DFT results

bare Si(100), with buckled dimers (p(2×2)), C atom (bonded to H, 2 C and Zr; one of 5 alike) of intact adsorbed ZrCp(NMe2)3, coverage 0.85 per nm² by PBEsol ΔSCF on r2SCAN+rVV10 geometries (remark: not checked against measurements; partly dissociated, with a bond stretched by over 18%; less sure, as electrons probably drifted into a level that the hole pulls down) => core-level C 1s binding-energy shift (relative to C bonded to H, 2 C and Zr in gaseous ZrCp(NMe2)3) 0.41 eV
amorphous InGaZnO₄ with a low mass density of 4.75 g cm⁻³, Zn atom (neighbours O at 1.92, 1.97 and 2.00 Å; H at 1.65 Å; nearest metal Zn at 2.78 Å; 1.65 Å from the defect) at an O vacancy holding two H (charge 0; as two H on metals; the missing O was bonded to 1 Ga and 2 Zn; nearest metals Ga at 1.8 Å, Zn at 2.0 Å, Zn at 2.8 Å, In at 2.9 Å and Ga at 3.7 Å) by LAK on r2SCAN geometries (remark: such values missed their lab check; a learned potential made the glass) => quadrupole coupling C_Q of ⁶⁷Zn 20.8 MHz, field-gradient asymmetry η 0.58
SiH4 adsorbed on fluorinated hexagonal La2O3(0001), with 15.0 F per nm², coverage 0.83 per nm², intact by HSE06-D3//r2SCAN+rVV10 (remark: not checked against measurements; one of several forms of this termination; the surface is metastable, as it has a lower form) => adsorption energy (negative if bound) -0.39 eV
amorphous In-Ga-Zn oxide (In:Ga:Zn = 3:1:1), O atom (bonded to 3 In and 1 Zn; 3.19 Å from the defect) at an O vacancy (charge +2; the missing O was bonded to 2 In, 1 Ga and 1 Zn; nearest metals Zn at 2.1 Å, In at 2.5 Å, In at 2.5 Å, Ga at 2.7 Å and In at 3.5 Å) by HSE06 on r2SCAN geometries (remark: such values missed their lab check; a learned potential made the glass; includes a lasting rearrangement of the glass) => quadrupole coupling C_Q of ¹⁷O -2.56 MHz